1. Cd4ZnO5 (R3m), interstitial Fe: DFT-r2SCAN relaxation volume of one Fe interstitial 18.2 Å^3, net spin moment change of the simulation cell after inserting one iron atom 4 μ_B
2. L10 MnIr(201) surface: DFT-r2SCAN vacuum work function 4.5 eV
3. ZrTa3N6 (P21/m): DFT-r2SCAN ρ_calc 10.88 g/cm3, energy relative to competing phases 27 meV per atom, E_coh 7.21 eV/atom, Fermi-level density of states 0.17 per eV per atom
4. γ-Ca2GeO4: the study of doping limits (r2SCAN, against HSE06's band edges) p-type dopability limit above the valence band edge 0.95 eV
5. Ga2V3O8 (Cmce): DFT-r2SCAN calculated band gap E_g 0.0 eV
6. NbCoAs (Pnma), point defect H_i: DFT-PBEsol E_bind (single H interstitial) -0.46 eV, relaxation volume of one H interstitial 2.5 Å^3, net spin moment change of the simulation cell after inserting one hydrogen atom 0.00 μ_B
7. HgCd2O3 (R-3m), neutral point defect Vac_O: DFT-r2SCAN vacancy-induced change in total magnetic moment 0.00 μ_B
8. Sr7MgRu8F48 (P1): DFT-r2SCAN formation energy per atom -2.8 eV/atom
9. Ca2Ge7O16 (P-4b2), point defect Ge_i: r2SCAN, against HSE06's band edges donor depth below E_c 1.38 eV, deepest defect transition level, from the nearer of the VBM and CBM 1.89 eV
10. Nb2CAs MAX phase(10-10) surface (P63/mmc), slab: large: the study of adsorption in BEEF-vdW (on RPBE's structures) BEEF-vdW ensemble spread of the H* binding energy 0.15 eV
11. L12 Pt3Ag(110) surface: DFT-r2SCAN vacuum work function 5.1 eV
12. LuMoO4 (C2/c), (010) surface: r2SCAN+rVV10 cation-site CO adsorption energy -0.52 eV
13. BaPb3 (P63/mmc): DFT-r2SCAN total magnetic moment per atom 0.0 Bohr magnetons per atom
14. YCu4Al (Cmmm): DFT-r2SCAN total magnetic moment per atom 0.0 Bohr magnetons per atom
15. Dy2Mo3O12 (P-421m): DFT-HSE06 cell volume per atom 17 Å^3/atom
16. Lu2Co3Al(11-23) surface (R-3m): DFT-r2SCAN vacuum work function 3.6 eV
17. K2LiNbO4 (P21/c): DFT-HSE06 calculated band gap E_g 5.6 eV
18. ScMnPt2 (Pmmm): DFT-r2SCAN cell volume per atom 16 Å^3/atom
19. Mg2CdSe3 (Cc): the study of doping limits (r2SCAN, against HSE06's band edges) p-type dopability limit above the valence band edge 0.24 eV, n-type doping limit (E_CBM − E_F) -0.40 eV, larger of the n-type and p-type doping limits 0.24 eV
20. GeSe2 (Fdd2): TASK calculated TASK lowest direct band gap minus fundamental band gap 0.09 eV
21. La2NiIr2 (Immm), (001) surface: RPBE RPBE-calculated adsorption energy E_ads for CO -1.88 eV
22. InAl2N3 (Cmc21), point defect Mn_In: the study of a defect in HSE06 (with r2SCAN's lattice and size correction) HSE06 donor charge transition level below the conduction band minimum 2.70 eV, E_A − E_VBM of the defect (HSE06) 1.71 eV, HSE06 trap depth of the deepest defect level, relative to the nearest band edge 1.71 eV
23. Sr3Ga4O9 (P-1), point defect Li_i: r2SCAN, against HSE06's band edges donor depth below E_c 0.21 eV, deepest defect transition level, from the nearer of the VBM and CBM 0.21 eV
24. Sm2Ir2Ge (Immm), (103) surface: DFT-r2SCAN surface formation energy 1.3 J/m²
25. Y5AuSe4 (I4/m): DFT-r2SCAN rigidity modulus 43 GPa, Young's modulus of elasticity 109 GPa
26. BaBi2O6 (P-31m): DFT-HSE06 calculated band gap E_g 2.8 eV [measured: optical gap = 2.6 eV (diffuse reflectance)]
27. Sc6Os7Al16 (Fm-3m): r2SCAN+rVV10 total magnetic moment per atom 0.0 Bohr magnetons per atom
28. Zr3Co8Cu (R3m): DFT-r2SCAN ρ_calc 8.37 g/cm3, energy relative to competing phases 47 meV per atom, E_coh 5.07 eV/atom, Fermi-level density of states 0.97 per eV per atom
29. SrCu3Se3 (R-3): DFT-HSE06 calculated band gap E_g 0.0 eV
30. W31Sn(311) surface (Fm-3m): DFT-r2SCAN surface formation energy 3.8 J/m²
31. Hf4C3N(01-18) surface (R-3m): DFT-r2SCAN r2SCAN molecular adsorption energy of H2 -0.16 eV
32. Hf5NiPb3(0001) surface (P63/mcm), treated as non-magnetic: r2SCAN+rVV10 surface formation energy 1.6 J/m²